First-principles data

1. HfTaN2 (C2): rev-vdW-DF2 density of states within about 0.4 eV of the Fermi level 0.306 states/eV per atom
2. TiMoN2 (P-6): DFT (LDA) density of states within about 0.4 eV of the Fermi level 0.311 states/eV per atom
3. antimony (Pm-3m): DFT (PBE) density of states within about 0.4 eV of the Fermi level 0.534 states/eV per atom
4. MgTi2O4 (Fd-3m), pressure: 5 GPa: GFN1-xTB (tight binding) density of states within about 0.4 eV of the Fermi level 0.898 states/eV per atom
5. Pd4Au3Ag2In3 (P-3m1): vdW-DF-cx density of states within about 0.4 eV of the Fermi level 0.336 states/eV per atom
6. Ti2HfCN2 (Imm2): DFT (PBEsol) density of states within about 0.4 eV of the Fermi level 0.343 states/eV per atom
7. Ta4WN4Cl4 (P3m1), pressure: 4 GPa: rev-vdW-DF2 density of states within about 0.4 eV of the Fermi level 0.529 states/eV per atom
8. Nb4CoS8 (P6_3/mmc): DFT (r2SCAN) density of states within about 0.4 eV of the Fermi level 0.398 states/eV per atom